Simulation summary

[DFT (r2SCAN)] Si11C in Cm, +3% shear strain between [010] and [001]: nearest-neighbor distance averaged over all atoms = 2.202 Å, shortest Si nearest-neighbour distance = 1.976 Å, maximum distance from Si to its first-shell neighbors = 2.443 Å
[DFT (PBE)] AlB2-type MgB2 in P6/mmm, +4.5% uniaxial strain along [1-100], other dimensions held: nearest-neighbor distance averaged over all atoms = 2.042 Å, shortest Mg nearest-neighbour distance = 2.508 Å, maximum distance from Mg to its first-shell neighbors = 2.564 Å
[DFT (PBEsol)] ZrSn2Si3O12 in P1, triclinic, with the lattice vectors of ZrTi2Si3O12: nearest-neighbor distance averaged over all atoms = 1.714 Å, mean bond length between the Sn site and its 4 nearest neighbours = 1.936 Å
[DFT (PBEsol)] GeSe (germanium(II) selenide), two-dimensional crystal, in-plane εxx = εyy = +2%: nearest-neighbor distance averaged over all atoms = 2.499 Å, height difference Δz between the highest and lowest atoms = 2.608 Å, shortest Se nearest-neighbour distance = 2.499 Å, maximum distance from Se to its first-shell neighbors = 3.100 Å